DFT results

Li3PTe2Se2 (space group Pc, monoclinic) by HSE06 (remark: doubtful: it includes the strain energy of another functional's geometry) → excess enthalpy over a mechanical mixture of Pmn21 Li3PSe4 and Pmn21 Li3PTe4 3.561 meV per atom